Relaxed structures from a DFT study of interstitial H near the interface of Al2O3 on Ge(001)

They can include metastable forms and reference structures, such as a clean host or a free molecule. Learned potentials proposed many of the starting structures, and made any amorphous part.

A periodic cell (Al52Ge96H5O90, net moment 1 μB), relaxed in r2SCAN:
243
Lattice="11.3521 0 0 0 11.3521 0 0.9681 0.4424 29.8057" pbc="T T T"
O 8.521 8.761 0.083
Ge 5.021 10.591 0.41
Ge 2.062 1.964 0.516
Ge 4.4 4.237 0.477
Ge 7.482 1.436 0.68
Ge 10.597 4.902 0.722
Ge 1.081 6.558 0.81
Ge 7.463 7.459 0.837
Ge 9.88 9.721 0.874
Ge 3.364 0.345 1.882
Ge 5.986 2.956 1.909
Ge 0.303 3.057 1.903
Ge 3.087 5.761 1.945
Ge 5.836 8.825 1.966
Ge 8.86 5.879 2.098
Ge 0.251 8.495 2.066
Ge 8.782 0.087 2.181
Ge 1.766 10.159 3.2
Ge 4.474 7.285 3.319
Ge 10.292 1.585 3.373
Ge 7.348 4.439 3.356
Ge 4.644 1.625 3.49
Ge 1.766 4.332 3.451
Ge 7.34 10.03 3.531
Ge 10.199 7.259 3.615
Ge 3.098 8.73 4.739
Ge 0.378 0.173 4.76
Ge 8.815 3.013 4.765
Ge 5.95 5.893 4.763
Ge 5.994 0.167 4.896
Ge 3.175 2.982 4.893
Ge 0.33 5.78 4.86
Ge 8.785 8.683 4.962
Ge 7.427 1.61 6.248
Ge 10.23 4.396 6.242
Ge 4.571 4.475 6.234
Ge 1.709 7.305 6.203
Ge 4.538 10.089 6.232
Ge 10.266 10.151 6.233
Ge 1.748 1.557 6.272
Ge 7.361 7.236 6.293
Ge 5.995 3.042 7.643
Ge 3.152 5.916 7.619
Ge 0.289 8.693 7.647
Ge 3.158 0.141 7.678
Ge 8.851 0.21 7.661
Ge 0.301 2.996 7.655
Ge 8.825 5.823 7.666
Ge 5.967 8.701 7.671
Ge 1.725 4.491 9.017
Ge 4.587 1.595 9.064
Ge 10.243 1.609 9.097
Ge 7.42 4.42 9.085
Ge 4.554 7.297 9.078
Ge 10.228 7.267 9.09
Ge 1.718 10.092 9.062
Ge 7.425 10.124 9.075
Ge 3.136 3.06 10.408
Ge 6.008 5.884 10.445
Ge 6.03 0.206 10.51
Ge 11.68 0.184 10.457
Ge 8.822 3.013 10.521
Ge 11.67 5.86 10.508
Ge 3.119 8.691 10.485
Ge 8.833 8.706 10.524
Ge 1.669 1.702 11.827
Ge 4.596 4.445 11.803
Ge 10.252 4.419 11.928
Ge 1.738 7.288 11.95
Ge 7.352 7.294 11.925
Ge 10.313 10.139 11.906
Ge 4.507 10.163 11.85
Ge 7.467 1.591 11.991
Ge 3.136 0.357 13.184
Ge 5.998 3.108 13.287
Ge 3.19 5.791 13.258
Ge 8.854 5.887 13.299
Ge 5.835 8.715 13.299
Ge 11.554 2.907 13.402
Ge 11.771 8.811 13.392
Ge 8.972 11.524 13.398
Ge 1.78 4.33 14.631
Ge 7.363 10.102 14.578
Ge 4.668 1.58 14.672
Ge 10.251 7.363 14.693
Ge 7.521 4.377 14.755
Ge 4.465 7.239 14.756
Ge 1.94 10.317 14.832
Ge 10.174 1.612 15.115
H 3.469 9.923 15.089
Ge 6.421 0.492 15.936
Ge 11.639 5.773 15.86
Ge 6.277 6.082 15.98
Ge 8.565 8.598 16.021
Ge 3.113 2.832 16.096
Ge 2.61 8.191 16.263
Ge 7.891 2.48 16.395
Ge 0.677 0.411 16.572
O 7.488 7.25 16.663
H 10.842 4.979 16.907
O 1.317 6.867 16.948
O 1.801 1.911 17.108
H 5.888 11.523 17.323
O 6.373 3.131 17.373
O 9.069 9.53 17.383
O 3.587 3.574 17.646
O 3.466 8.932 17.566
O 5.791 5.846 17.712
O 8.686 2.287 18.064
O 11.795 10.908 18.054
O 6.415 9.126 18.182
Al 5.241 4.23 18.398
Al 1.833 3.111 18.599
Al 6.583 7.341 18.557
Al 0.928 6.673 18.686
Al 4.729 9.111 18.704
O 1.638 5.009 18.888
Al 7.029 2.378 18.989
O 11.403 2.983 19.014
Al 8.355 9.349 18.994
O 5.766 1.23 19.198
O 1.245 8.239 19.275
O 10.697 6.126 19.387
O 8.126 7.563 19.392
Al 11.708 9.723 19.393
Al 9.846 2.171 19.549
O 5.063 7.636 19.615
O 6.59 3.924 19.729
O 4.353 4.754 19.838
O 10.059 9.124 19.83
O 4.423 10.359 19.922
O 7.687 10.613 20.049
Al 11.2 4.505 20.081
O 2.497 2.958 20.245
Al 6 11.243 20.202
Al 9.764 7.398 20.346
O 8.08 1.85 20.36
Al 2.704 4.869 20.384
O 10.234 0.644 20.558
O 9.759 3.675 20.711
O 1.342 10.663 20.704
Al 5.613 4.392 21.145
O 2.948 6.522 21.123
Al 3.078 10.438 21.099
O 1.048 4.916 21.344
Al 4.514 7.454 21.295
Al 8.509 11.623 21.362
Al 8.392 3.072 21.627
Al 11.594 0.402 21.657
O 5.641 6.082 21.728
O 11.152 7.346 21.739
O 8.757 6.945 21.829
Al 2.709 2.338 21.89
O 3.436 0.612 22.031
Al 1.383 6.583 21.954
O 3.498 8.955 22.014
O 6.251 11.489 21.981
O 4.559 3.265 22.07
O 6.227 8.475 22.128
O 0.946 1.856 22.329
Al 7.057 6.944 22.3
O 7.252 4.174 22.351
O 8.794 1.623 22.59
O 8.482 10.298 22.688
Al 4.904 0.571 23.065
Al 10.02 7.072 23.07
Al 6.747 9.829 23.125
O 11.251 10.853 23.162
O 2.566 3.209 23.505
O 1.706 6.699 23.616
Al 4.288 3.429 23.819
Al 3.841 9.038 23.768
O 5.104 10.349 23.875
O 7.39 6.408 23.968
Al 9.741 10.216 23.985
Al 0.881 2.664 24.054
Al 7.103 4.551 24.111
O 10.371 5.756 24.244
O 9.984 8.424 24.194
O 4.829 1.799 24.317
Al 8.853 1.8 24.301
O 10.28 2.865 24.436
O 4.436 7.569 24.384
O 5.297 4.742 24.533
O 7.365 2.731 24.593
O 2.577 9.992 24.641
Al 1.033 10.882 24.561
Al 12.118 5.897 24.739
O 7.133 9.09 24.851
O 9.015 11.535 25.013
O 1.304 1.203 25.056
O 0.867 4.21 25.184
Al 9.924 4.372 25.402
Al 4.903 6.316 25.44
Al 7.647 7.44 25.386
O 11.21 10.037 25.595
O 8.148 4.687 25.688
Al 10.717 8.229 25.957
Al 5.169 1.446 26.061
O 12.009 6.948 26.16
O 6.572 11.708 26.195
Al 6.418 9.949 26.285
Al 7.295 3.218 26.35
O 9.044 7.614 26.43
Al 3.237 10.121 26.366
O 3.717 0.553 26.456
O 6.339 6.862 26.477
O 2.764 3.07 26.652
O 3.77 5.855 26.718
Al 2.119 1.415 26.753
O 5.643 2.958 26.832
Al 8.388 11.654 26.755
O 8.503 2.124 26.937
Al 0.913 3.814 26.962
O 2.755 8.481 26.959
O 4.873 9.577 26.964
O 10.45 4.03 27.055
O 1.693 10.948 27.23
Al 2.146 6.807 27.272
O 7.91 9.938 27.341
Al 11.265 10.55 27.445
O 11.938 2.141 27.493
Al 3.473 4.32 27.606
O 9.982 11.72 27.59
O 10.716 8.883 27.672
Al 10.142 2.254 27.773
O 1.781 5.059 27.871
Al 8.985 8.649 27.96
Al 6.402 6.811 28.284
Al 3.888 8.596 28.429
O 6.25 5.172 28.869
O 8.006 7.445 28.915
H 5.538 10.55 28.864
O 2.618 1.348 28.993
O 2.56 7.306 28.97
Al 2.141 11.028 28.998
O 5.256 7.777 29.075
H 10.977 5.079 29.155
O 11.775 10.79 29.306
O 9.627 2.599 29.439
O 3.963 3.766 29.362
O 3.301 9.902 29.453
O 7.325 0.761 29.653

A periodic cell (Al52Ge96H5O90, net moment 1 μB), relaxed in r2SCAN:
243
Lattice="11.3521 0 0 0 11.3521 0 0.9681 0.4424 29.8057" pbc="T T T"
O 8.524 8.762 0.078
Ge 5.031 10.593 0.415
Ge 2.065 1.967 0.513
Ge 4.401 4.242 0.477
Ge 7.48 1.44 0.682
Ge 10.604 4.905 0.733
Ge 1.085 6.563 0.816
Ge 7.468 7.46 0.839
Ge 9.88 9.724 0.877
Ge 3.369 0.345 1.881
Ge 5.987 2.96 1.911
Ge 0.311 3.058 1.907
Ge 3.093 5.766 1.949
Ge 5.846 8.829 1.972
Ge 8.866 5.882 2.105
Ge 0.255 8.501 2.07
Ge 8.786 0.093 2.183
Ge 1.773 10.161 3.207
Ge 4.484 7.288 3.322
Ge 10.299 1.588 3.376
Ge 7.353 4.441 3.361
Ge 4.65 1.624 3.493
Ge 1.775 4.333 3.455
Ge 7.352 10.032 3.536
Ge 10.207 7.262 3.622
Ge 3.108 8.728 4.741
Ge 0.387 0.179 4.764
Ge 8.823 3.015 4.768
Ge 5.958 5.896 4.768
Ge 6.004 0.168 4.901
Ge 3.184 2.983 4.897
Ge 0.34 5.782 4.864
Ge 8.796 8.687 4.969
Ge 10.237 4.399 6.246
Ge 4.583 4.475 6.239
Ge 1.729 7.298 6.209
Ge 4.542 10.094 6.234
Ge 10.284 10.153 6.237
Ge 1.755 1.565 6.28
Ge 7.443 1.608 6.254
Ge 7.368 7.24 6.297
Ge 6.009 3.042 7.641
Ge 3.158 5.896 7.634
Ge 0.318 8.697 7.641
Ge 3.17 0.151 7.683
Ge 8.874 0.209 7.667
Ge 0.308 3.004 7.667
Ge 8.835 5.829 7.669
Ge 5.968 8.703 7.672
Ge 4.594 1.612 9.069
Ge 10.266 1.606 9.114
Ge 7.434 4.416 9.084
Ge 1.733 4.477 9.053
Ge 4.561 7.289 9.08
Ge 10.259 7.275 9.075
Ge 1.734 10.099 9.07
Ge 7.432 10.128 9.066
Ge 6.015 5.87 10.439
Ge 0.356 0.185 10.484
Ge 6.046 0.225 10.494
Ge 3.122 3.017 10.454
Ge 8.837 3.012 10.525
Ge 11.685 5.879 10.524
Ge 3.135 8.693 10.486
Ge 8.862 8.71 10.487
Ge 4.579 4.452 11.805
Ge 4.562 10.149 11.825
Ge 1.729 1.601 11.939
Ge 10.285 4.405 11.93
Ge 7.434 7.262 11.866
Ge 10.292 10.155 11.897
Ge 7.46 1.606 11.995
Ge 1.726 7.339 11.972
Ge 3.201 5.846 13.248
Ge 5.994 8.731 13.175
Ge 5.956 3.094 13.285
Ge 8.851 5.834 13.298
Ge 3.168 11.507 13.317
Ge 8.98 0.208 13.4
Ge 11.594 2.911 13.416
Ge 11.693 8.833 13.407
Ge 1.819 4.363 14.618
Ge 4.629 7.299 14.591
Ge 7.395 10.126 14.583
Ge 4.657 1.546 14.687
Ge 10.215 7.345 14.677
Ge 7.472 4.366 14.758
Ge 1.76 10.244 14.935
Ge 10.12 1.703 15.115
H 3.753 8.203 15.444
Ge 11.667 5.799 15.823
Ge 6.44 0.52 15.938
Ge 6.266 6.095 15.951
Ge 8.564 8.588 16.027
Ge 3.109 2.837 16.082
Ge 7.923 2.494 16.362
Ge 0.568 0.509 16.483
O 7.478 7.245 16.686
H 10.868 4.99 16.869
O 1.357 6.848 16.941
O 1.754 1.942 17.065
Ge 1.801 8.779 17.096
H 5.926 11.496 17.316
O 6.362 3.142 17.376
O 9.082 9.486 17.416
O 3.463 8.979 17.587
O 3.561 3.558 17.655
O 5.741 5.854 17.681
O 11.731 11.014 18.023
O 8.679 2.305 18.064
O 6.426 9.131 18.191
Al 5.223 4.231 18.379
Al 6.56 7.32 18.526
Al 1.819 3.086 18.576
Al 0.861 6.617 18.631
Al 4.738 9.142 18.709
O 1.589 4.993 18.884
O 1.093 8.393 18.877
Al 7.018 2.401 18.971
O 11.392 2.965 19.023
Al 8.264 9.342 18.983
O 5.736 1.278 19.229
O 10.689 6.142 19.417
O 8.087 7.547 19.402
Al 11.53 9.897 19.388
Al 9.826 2.166 19.533
O 5.051 7.65 19.6
O 6.584 3.947 19.73
O 4.337 4.771 19.829
O 10.001 9.131 19.872
O 4.422 10.376 19.942
O 7.653 10.626 20.05
Al 11.197 4.482 20.088
O 2.486 2.957 20.229
Al 5.98 11.29 20.219
Al 9.703 7.401 20.35
O 8.076 1.849 20.351
Al 2.684 4.867 20.352
O 10.236 0.605 20.531
O 9.747 3.676 20.707
O 1.313 10.647 20.686
O 2.864 6.583 21.013
Al 5.596 4.404 21.137
Al 3.067 10.455 21.104
Al 4.48 7.465 21.267
O 1.047 4.887 21.352
Al 8.486 11.623 21.363
Al 8.373 3.078 21.617
Al 11.581 0.415 21.67
O 5.594 6.096 21.734
O 11.159 7.349 21.727
O 8.742 6.947 21.84
Al 2.701 2.358 21.884
O 3.42 0.622 22.032
Al 1.366 6.544 21.967
O 3.474 8.957 22.007
O 6.252 11.52 21.994
O 4.535 3.282 22.066
O 6.221 8.489 22.12
O 0.936 1.869 22.32
O 7.235 4.187 22.341
Al 7.028 6.95 22.301
O 8.804 1.629 22.577
O 8.476 10.302 22.687
Al 4.893 0.58 23.069
Al 10.018 7.08 23.066
Al 6.742 9.832 23.13
O 11.251 10.859 23.164
O 2.554 3.215 23.505
O 1.744 6.652 23.61
Al 4.275 3.439 23.822
Al 3.833 9.041 23.766
O 5.092 10.352 23.861
O 7.372 6.415 23.965
Al 9.737 10.223 23.987
Al 0.873 2.67 24.059
Al 7.094 4.558 24.107
O 10.379 5.763 24.23
O 9.989 8.431 24.184
O 4.82 1.81 24.316
Al 8.851 1.807 24.293
O 10.279 2.871 24.426
O 4.431 7.574 24.379
O 5.289 4.748 24.53
O 7.363 2.739 24.578
O 2.57 9.996 24.639
Al 1.029 10.891 24.572
Al 12.124 5.898 24.742
O 7.127 9.095 24.848
O 9.011 11.543 25.005
O 1.3 1.212 25.057
O 0.857 4.212 25.188
Al 9.926 4.377 25.396
Al 4.896 6.323 25.441
Al 7.638 7.443 25.386
O 11.198 10.045 25.592
O 8.148 4.693 25.674
Al 10.712 8.238 25.955
Al 5.167 1.451 26.062
O 12.01 6.962 26.147
O 6.57 11.711 26.187
Al 7.297 3.223 26.34
Al 6.417 9.953 26.29
O 9.041 7.622 26.422
Al 3.232 10.128 26.368
O 3.713 0.56 26.452
O 6.333 6.865 26.476
O 2.76 3.081 26.655
O 3.76 5.863 26.715
Al 2.118 1.425 26.765
O 5.649 2.962 26.823
Al 8.386 11.659 26.751
O 8.507 2.128 26.917
Al 0.904 3.821 26.968
O 2.748 8.489 26.958
O 4.869 9.58 26.953
O 10.442 4.038 27.051
O 1.687 10.955 27.226
Al 2.141 6.818 27.276
O 7.911 9.942 27.336
O 11.931 2.149 27.493
Al 11.261 10.555 27.452
Al 3.46 4.334 27.613
O 9.978 11.725 27.587
O 10.715 8.886 27.668
Al 10.136 2.259 27.773
O 1.769 5.072 27.867
Al 8.984 8.653 27.965
Al 6.403 6.814 28.286
Al 3.884 8.6 28.43
O 6.248 5.175 28.864
O 8.007 7.447 28.913
H 5.546 10.544 28.873
O 2.615 1.356 28.981
O 2.561 7.311 28.971
Al 2.138 11.035 28.998
O 5.256 7.785 29.067
H 10.983 5.085 29.167
O 11.773 10.792 29.303
O 9.617 2.606 29.431
O 3.961 3.775 29.356
O 3.301 9.911 29.444
O 7.331 0.762 29.647

A periodic cell (Al52Ge96H5O90, charge -1), relaxed in r2SCAN:
243
Lattice="11.3521 0 0 0 11.3521 0 0.9681 0.4424 29.8057" pbc="T T T"
O 8.508 8.729 0.073
Ge 5.004 10.562 0.41
Ge 2.046 1.94 0.514
Ge 4.386 4.215 0.479
Ge 7.464 1.407 0.682
Ge 10.574 4.865 0.722
Ge 1.058 6.524 0.806
Ge 7.445 7.429 0.83
Ge 9.865 9.69 0.873
Ge 3.338 0.304 1.885
Ge 5.96 2.918 1.909
Ge 0.275 3.017 1.904
Ge 3.06 5.724 1.948
Ge 5.81 8.786 1.966
Ge 8.831 5.837 2.097
Ge 0.222 8.451 2.069
Ge 8.755 0.047 2.179
Ge 1.733 10.104 3.208
Ge 4.445 7.242 3.324
Ge 10.26 1.538 3.377
Ge 7.318 4.394 3.362
Ge 4.617 1.584 3.492
Ge 1.738 4.29 3.452
Ge 7.312 9.988 3.53
Ge 10.168 7.215 3.618
Ge 0.337 0.114 4.762
Ge 8.775 2.957 4.774
Ge 5.909 5.837 4.769
Ge 3.057 8.667 4.754
Ge 5.959 0.116 4.901
Ge 3.139 2.933 4.894
Ge 0.293 5.729 4.863
Ge 8.746 8.634 4.961
Ge 10.192 4.34 6.242
Ge 1.673 7.227 6.234
Ge 4.49 10.039 6.229
Ge 10.225 10.09 6.247
Ge 1.708 1.498 6.259
Ge 7.389 1.55 6.269
Ge 4.534 4.415 6.251
Ge 7.318 7.186 6.285
Ge 0.257 2.921 7.643
Ge 8.809 0.139 7.687
Ge 5.945 2.974 7.667
Ge 3.102 5.818 7.665
Ge 8.774 5.765 7.653
Ge 5.906 8.636 7.657
Ge 11.597 8.626 7.664
Ge 3.108 11.442 7.674
Ge 4.518 1.527 9.09
Ge 10.213 1.551 9.107
Ge 1.679 4.347 9.06
Ge 7.376 4.372 9.084
Ge 4.509 7.238 9.085
Ge 10.174 7.186 9.094
Ge 1.669 10.048 9.065
Ge 7.342 10.052 9.073
Ge 3.06 2.911 10.515
Ge 8.783 2.962 10.506
Ge 11.612 5.742 10.497
Ge 5.948 5.811 10.451
Ge 8.735 8.612 10.498
Ge 3.076 8.651 10.474
Ge 5.955 11.488 10.522
Ge 11.642 11.48 10.486
Ge 4.536 4.376 11.816
Ge 10.182 10.079 11.832
Ge 7.387 1.567 11.943
Ge 1.684 7.206 11.863
Ge 7.307 7.193 11.949
Ge 4.459 10.08 11.899
Ge 1.645 1.497 12.018
Ge 10.221 4.31 11.964
Ge 3.125 5.765 13.222
Ge 11.581 8.639 13.203
Ge 5.929 3.027 13.291
Ge 8.779 5.75 13.321
Ge 5.811 8.633 13.309
Ge 8.857 11.495 13.31
Ge 3.095 11.441 13.444
Ge 11.499 2.808 13.498
Ge 7.268 10.138 14.542
Ge 1.741 4.333 14.616
Ge 10.137 7.318 14.639
Ge 4.566 1.609 14.75
Ge 7.453 4.291 14.804
Ge 4.464 7.129 14.773
Ge 1.557 9.945 14.761
Ge 10.058 1.404 15.104
Ge 11.703 5.906 15.806
Ge 6.374 0.54 15.934
Ge 8.533 8.676 15.946
Ge 6.253 6.025 16.042
Ge 3.371 3.267 16.108
Ge 2.759 8.299 16.114
H 1.531 1.127 16.378
Ge 8.003 2.39 16.376
Ge 11.793 11.412 16.352
O 7.423 7.389 16.555
O 4.388 4.51 16.813
O 1.425 7.073 16.831
H 10.992 5.202 16.979
O 9.102 9.558 17.326
H 5.886 11.466 17.303
O 6.521 3.097 17.425
O 3.537 9.106 17.429
O 2.536 2.535 17.462
O 6.163 5.911 17.851
O 11.713 10.8 17.992
O 8.765 2.211 18.086
O 6.464 9.251 18.215
Al 5.46 4.343 18.308
Al 6.677 7.473 18.536
Al 1.007 6.716 18.591
Al 4.749 9.186 18.641
Al 1.696 3.239 18.745
O 1.78 5.097 18.794
Al 7.077 2.354 18.991
Al 8.455 9.432 18.964
O 11.33 3.11 19.065
O 5.805 1.227 19.232
O 10.745 6.196 19.343
O 1.334 8.232 19.304
O 8.201 7.662 19.381
Al 11.774 9.718 19.359
O 5.071 7.702 19.545
Al 9.835 2.193 19.584
O 4.408 4.679 19.714
O 6.703 3.911 19.782
O 10.129 9.176 19.824
O 4.441 10.379 19.913
O 7.758 10.633 20.07
Al 11.09 4.611 20.151
Al 6.049 11.216 20.186
O 2.464 3.067 20.319
Al 2.78 4.933 20.328
Al 9.809 7.465 20.327
O 8.11 1.839 20.377
O 10.272 0.692 20.595
O 1.375 10.69 20.681
O 9.709 3.731 20.773
Al 5.623 4.392 21.094
O 3.033 6.533 21.125
Al 3.108 10.471 21.081
Al 4.58 7.509 21.243
O 1.048 5.021 21.268
Al 8.553 11.641 21.378
Al 8.324 3.091 21.623
O 5.681 6.098 21.633
Al 11.635 0.41 21.661
O 11.175 7.408 21.727
O 8.789 6.952 21.807
Al 2.727 2.384 21.915
Al 1.426 6.655 21.9
O 3.45 0.643 22.029
O 3.516 8.982 22.002
O 6.256 11.451 21.984
O 4.547 3.318 22.064
O 6.239 8.466 22.116
Al 7.086 6.928 22.27
O 0.97 1.867 22.354
O 7.221 4.189 22.388
O 8.76 1.648 22.606
O 8.502 10.306 22.698
Al 4.914 0.565 23.06
Al 10.048 7.091 23.052
Al 6.756 9.836 23.108
O 11.272 10.86 23.165
O 2.58 3.226 23.54
O 1.705 6.72 23.579
Al 4.307 3.448 23.818
Al 3.842 9.042 23.758
O 5.107 10.348 23.883
O 7.394 6.417 23.954
Al 9.757 10.227 23.991
Al 0.893 2.666 24.072
Al 7.105 4.566 24.131
O 10.381 5.764 24.225
O 9.996 8.43 24.191
O 4.848 1.809 24.302
Al 8.855 1.814 24.31
O 4.429 7.579 24.394
O 10.289 2.867 24.452
O 5.301 4.758 24.549
O 7.369 2.744 24.618
O 2.58 9.994 24.642
Al 1.043 10.891 24.569
Al 12.132 5.908 24.709
O 7.137 9.092 24.842
O 9.025 11.546 25.019
O 1.308 1.208 25.077
O 0.864 4.226 25.189
Al 9.937 4.385 25.4
Al 4.896 6.326 25.446
Al 7.647 7.443 25.375
O 11.211 10.043 25.594
O 8.157 4.702 25.7
Al 10.717 8.229 25.948
Al 5.176 1.45 26.052
O 12.017 6.953 26.139
O 6.575 11.707 26.192
Al 6.418 9.949 26.274
Al 7.301 3.228 26.366
O 9.046 7.61 26.421
Al 3.244 10.122 26.363
O 3.722 0.557 26.451
O 6.339 6.862 26.472
O 2.756 3.074 26.665
O 3.765 5.859 26.724
Al 2.124 1.415 26.78
O 5.645 2.959 26.834
Al 8.388 11.654 26.757
O 8.498 2.124 26.956
Al 0.908 3.817 26.966
O 2.755 8.483 26.961
O 4.876 9.575 26.962
O 10.447 4.032 27.059
O 1.694 10.941 27.233
Al 2.138 6.809 27.27
O 7.911 9.933 27.334
Al 11.263 10.546 27.445
O 11.934 2.146 27.507
Al 3.463 4.325 27.615
O 9.982 11.718 27.595
O 10.713 8.878 27.665
Al 10.138 2.253 27.784
O 1.773 5.066 27.872
Al 8.98 8.638 27.957
Al 6.391 6.797 28.278
Al 3.878 8.588 28.434
O 6.231 5.159 28.866
O 7.995 7.427 28.901
H 5.534 10.525 28.859
O 2.615 1.33 28.976
O 2.537 7.307 28.971
Al 2.133 11.009 29.002
O 5.243 7.76 29.069
H 10.958 5.045 29.154
O 11.769 10.77 29.311
O 9.614 2.583 29.45
O 3.947 3.749 29.362
O 3.299 9.892 29.46
O 7.31 0.732 29.65
